{"compound": "K3RbBeAs2", "space_group": "R3m", "method": "r2SCAN", "cell volume per atom [Å^3/atom]": 35}